Simulation summary

Calculations on randomly placed Ta atoms on Cu sites in Cu in Fm-3m (2.9 per 100 lattice sites) with r2SCAN on PBEsol geometries yield a DOS at E_F of 0.33 states/(eV atom).
Calculations on the Al-B pair (Al_Si–B_Si) in hafnon (HfSiO4) (charge -1, spin 1/2, about Cs symmetry, nucleus: Al with 4 O at 1.72 to 1.73 Å, part of the defect, 3.2 Å from the atom with the most spin) with PBEsol on HSE06 geometries (remark: the isotropic part lacks core polarization) yield a ²⁷Al isotropic hyperfine coupling constant of -3.19 MHz and a ²⁷Al dipolar hyperfine coupling b (A_∥ = a_iso + 2b) of 0.32 MHz.